Calculated properties

## SnZnSi2O6 [R3]
TM results
remark: doubtful: it includes the strain energy of another functional's geometry
ΔEf: -2.19 eV atom⁻¹